formula; symmetry; system; method; remark; result
gaseous Cl2O; -; name: dichlorine monoxide; ωB97M-V//ωB97X-D3(BJ); -; "change in cation energy upon geometry optimization from the neutral structure -0.12 eV; change in the anion's energy on relaxing from the neutral's geometry (the anion is much stretched) -1.50 eV"
diamond-cubic Ge; Fd3̄m; pair made of C at a substitutional site and a F interstitial defect, lowest-energy configuration for each charge state; DD-r2SCAN; -; "trace of the relaxation volume tensor for q = +1, E_F at the VBM -9.4 Å3; V_rel (q = +1, E_F = CBM) -1.7 Å3; min. slope of formation energy vs. (001) biaxial tensile strain across orientational variants of the defect, q = +1, E_F = VBM 34 meV/%; (dE_f/dε_∥)_max over orientations, (001) biaxial strain, tension positive, q = +1, E_F = E_VBM 68 meV/%; minimum ∂E_form/∂ε over orientations, uniaxial tension along [110] with lateral relaxation, charge state +1, Fermi level at E_v -25 meV/%; maximum strain derivative of the defect formation energy over orientations, uniaxial tension along [110], charge state +1, Fermi level at the VBM 67 meV/%"
Co-on-Al substitutional defect at a CsCl-type NiAl Σ5 (310)[001] symmetric tilt CSL boundary; -; solute coverage 1.29 atoms/nm²; PBEsol; -; μ(Co solute) 1.13 μB
1T-PtSe₂ monolayer, free-standing, with one top-side Se point vacancy and one Sn atom; -; at the site where it settles coming from above; r2SCAN+rVV10; -; "net atomic charge of Sn from Bader analysis 0.80 e; Sn magnetic moment (Hirshfeld) 0.14 μB; total spin moment of the cell 2 μB; shortest Sn–Pt interatomic distance 2.74 Å"
Lu4PdGa12; Im-3m; -; r2SCAN; -; a-axis length 8.458 Å
NC(O)O* dissociation to CO₂* + N* at the (111) surface of copper; -; -; RPBE//rev-vdW-DF2; -; reaction barrier measured from the adsorbed reactant 0.43 eV
gaseous GaMe2(acac); -; name: (acetylacetonato)dimethylgallium; B2GP-PLYP-D3(BJ)//ωB97X-D3(BJ); not checked against measurements; "vertical ionization energy 8.60 eV; adiabatic ionization energy (AIE) 8.12 eV; adiabatic electron affinity E_ea 0.30 eV; vertical detachment energy (VDE) of the anion 0.63 eV"
gas-phase dissociation MgH(vinyl)⁻ → MgH⁻ + C2H3; -; -; ωB97M-V//ωB97X-D3(BJ); not checked against measurements; dissociation energy (T = 0 K) 2.37 eV
beta-Si3N4; P63/m; Si on N's site next to a vacancy of N, on the N site with 3 Si neighbours at a mean 1.73 Å and the N site with 3 Si neighbours at a mean 1.74 Å, net spin 0 μB at charge 0 and 1 μB at charge -1, in a metastable form at charge -1; HSE06; one charge is never the lowest (negative U); "mass-weighted structural difference ΔQ = (Σ m_i ΔR_i²)^½ between charge states 0 and -1 1.67 amu^½ Å; maximum atomic displacement between charge states 0 and -1 0.18 Å"
reaction of HF with In(OH)F(H₂O)–OIn(OH)₂(H₂O) (model compound for In₂O₃) that cleaves the In–O linkage in aqueous solution; -; plus 3 explicit H2O, etchant conc. 1 M, route beginning with attachment of the incoming group to the metal; LC-ωPBE-D3(BJ)/SMD//B3LYP-D4; "this method missed its lab check; the change with temperature is unreliable; the metal has fewer neighbors than in many solids, so may react far more easily than its film; the metal may hold too few waters; ωB97M-V's barriers on metals are below measured ones; forms with a further bridge, which can be much lower, were left out"; log10(k_Eyring/s⁻¹) per bond at 80 °C with 1 mol/L etchant 6.5
adsorbed HCOO on the (211) surface of rhodium; -; slab cell with a surface area of 1.07 nm²; rev-vdW-DF2; -; "surface work function at 0.9 adsorbates/nm² 5.01 eV; mean net charge per adsorbate from Bader analysis, coverage 0.9 per nm² -0.53 e; surface work function at 2.8 adsorbates/nm² 4.73 eV; mean net charge per adsorbate from Bader analysis, coverage 2.8 per nm² -0.51 e; surface work function at 3.7 adsorbates/nm² 4.63 eV; mean net charge per adsorbate from Bader analysis, coverage 3.7 per nm² -0.51 e"
gaseous TeOBr; -; name: bromooxotellurium; PBE0-D3(BJ)//ωB97X-D3(BJ); "not checked against measurements; a ground state's spin is unsure"; "adiabatic electron affinity E_ea 2.17 eV; vertical detachment energy (VDE) of the anion 2.26 eV"